{"formula": "MoTi3N4", "sg": "Cmmm, orthorhombic", "xc": "DFT (r2SCAN)", "calculated VBM–CBM gap [eV]": 0.00}
{"formula": "V2O5", "sg": "Pnma", "xc": "r²SCAN+U+rVV10", "theoretical density [g/cm³]": 3.00, "experimental value": "V2O5 (Pmmn): density 3.4 g/cm³ (given as relative density)"}